Calculated properties

free-standing (110) slab of polar orthorhombic (Pca21) HfO$_{2}$ with 8 cation layers, top and bottom surfaces each with 1 adsorbed NH$_{3}$ per 36 Å² cell, polar direction c by r2SCAN+rVV10 (remark: not checked against measurements) -> surface formation energy (mean of both faces, relative to the crystal and free NH3 at 0 K) 1.31 J m⁻², E$_{form}$ from bulk monoclinic P21/c and free molecular NH$_{3}$ at 0 K 418.6 meV per cation, polymorph energy of the bulk from which the slab was cut, measured from the monoclinic (P21/c) bulk 44.8 meV per cation, average adsorption energy E$_{ads}$ per NH$_{3}$ molecule, referenced to the clean slab (negative if favourable) -1.731 eV
free-standing (100) slab of polar orthorhombic (Pca21) ZrO$_{2}$ with 8 cation layers, polar c axis, bare surfaces by r2SCAN+rVV10 (remark: not checked against measurements) -> surface formation energy (mean of both faces) 1.77 J m⁻², E − E(bulk monoclinic P21/c) 391.0 meV per cation, polymorph energy of the bulk from which the slab was cut, measured from the monoclinic (P21/c) bulk 34.8 meV per cation, absolute value of the vacuum-level discontinuity across the film 0.00 eV
free-standing (111) slab of monoclinic (P21/c) Hf$_{0.5}$Zr$_{0.5}$O$_{2}$ with 5 cation layers, alternating planes of hafnium and zirconium, uptake of 2 H$_{2}$O per 49 Å² cell on each face by r2SCAN+rVV10 (remark: this method missed its lab check) -> surface formation energy (mean of both faces, relative to the crystal and free H2O at 0 K) 0.49 J m⁻², average adsorption energy E$_{ads}$ per H$_{2}$O molecule, referenced to the clean slab (negative if favourable) -1.758 eV
a free-standing (10-10) film of 12 cation layers cut from α (corundum, R-3c) Al2O3, indexed on a 4.8 × 4.8 × 13.0 Å cell, in-plane lattice relaxed, with areas as cut, bare by PBEsol on r2SCAN+rVV10 geometries (remark: not checked against measurements) -> surface formation energy (mean of both faces) 2.29 J m⁻², energy relative to the bulk α (corundum, R-3c) phase 366.7 meV per cation, absolute value of the vacuum-level discontinuity across the film 0.00 eV